Calculated properties

Compound & Symmetry & Functional & Remark & Formation enthalpy [eV per atom] \\
\hline
In$_3$TeS$_2$ & C2/m, monoclinic & LDA & doubtful: it includes the strain energy of another functional's geometry & -0.47 \\
Mg$_4$RbP$_2$As & P4/mmm, tetragonal & PET-OMat-S (machine-learned potential) & - & -0.64 \\
chalcopyrite TlAgSe$_2$ & I-42d, tetragonal & MS2 & doubtful: it includes the strain energy of another functional's geometry & -0.13 \\
Ti$_4$Sc$_2$O$_{11}$ & C2/m, monoclinic & SevenNet-0+D3(BJ) (machine-learned potential) & - & -3.18 \\
Ga$_3$Co$_2$Ru & P4/mmm, tetragonal & PET-OMat-S (machine-learned potential) & - & -0.26 \\
HfIn$_2$ZnO$_6$ & R3, rhombohedral & r²SCAN & - & -2.31 \\
B$_2$PAs & I-42d, tetragonal & PET-OMAD-S (machine-learned potential) & - & -0.23 \\
PbF$_3$ & Fm-3m, cubic & HSE06 & - & -2.17 \\
CaB2ZrO6 & R-3c & HSE06 & - & -3.04 \\
InNaSe$_2$ & I-42d, tetragonal & r2SCAN+D3(BJ)-ATM & - & -0.99 \\
V$_2$ZrSrO$_8$ & P-3m1, trigonal & MS0 & doubtful: it includes the strain energy of another functional's geometry & -2.98 \\
SnHgS2 & R3m & PBEsol & - & -0.24 \\
MgBePb2As4 & I-4 & TM & doubtful: it includes the strain energy of another functional's geometry & -0.01 \\
ordered K$_{0.5}$Na$_{0.5}$CN & C2/c, monoclinic & MS2 & doubtful: it includes the strain energy of another functional's geometry & -0.27 \\
ZrGeO$_4$ & C2/m, monoclinic & PBEsol & - & -2.52 \\
CuPdMgSi & F-43m, cubic & PBEsol & - & -0.38 \\
Ta$_2$TiC$_3$ & Immm, orthorhombic & PBEsol & - & -0.82 \\
ordered Ba$_{0.5}$Sr$_{0.5}$In$_2$O$_4$ & P-31m, trigonal & HSE06 & - & -1.83 \\
MgSiSb$_2$ & Pna2$_1$, orthorhombic & r²SCAN & - & -0.11 \\
Ba2TiTaO6 & P4/mmm & r²SCAN & - & -3.36 \\
ordered K$_{0.5}$Li$_{0.5}$MgBi & P4mm, tetragonal & LDA & - & -0.45 \\
NbZnF$_6$ & P312, trigonal & SevenNet-l3i5 (machine-learned potential) & - & -2.70 \\
Pd$_3$YP & I4mm, tetragonal & r²SCAN & - & -0.93 \\
GaAgSi$_5$ & P4/mmm, tetragonal & N12 & - & 0.26 \\
ordered In$_{0.4}$Ga$_{0.4}$Al$_{0.2}$P & Imm2, orthorhombic & r²SCAN & - & -0.50 \\
ordered SnS$_{1.25}$Se$_{0.75}$ & Pm, monoclinic & r2SCAN+D3(BJ)-ATM+SOC & - & -0.52 \\
Sn$_2$HfS$_5$Se & Cm, monoclinic & MS1 & doubtful: it includes the strain energy of another functional's geometry & -0.74 \\
SnC$_7$ & P-43m, cubic & r²SCAN & - & 1.35 \\
ordered NaAlS$_{1.5}$Te$_{0.5}$ & C2, monoclinic & LDA & - & -1.13 \\
Cs3SeO4H & P-43m & HSE06 & - & -1.15 \\
ordered Ga$_{0.5}$Al$_{0.5}$P$_{0.75}$Sb$_{0.25}$ & Cm, monoclinic & LDA & doubtful: it includes the strain energy of another functional's geometry & -0.36 \\
CoPSe & P213 & optPBE-vdW & - & -0.42 \\